orthorhombic Al3As7In4 in Imm2, neutral V_In (site 1 of 2), 28-atom cell, from the pure elements / r²SCAN / defect formation energy: 3.97 eV
C14 TiZn2(10-10) in P6_3/mmc, 8.6 Å film / GGA-PBEsol / ⟨dNN⟩: 2.556 angstrom / film thickness (nucleus to nucleus): 7.552 angstrom / minimum nearest-neighbour distance: 2.378 angstrom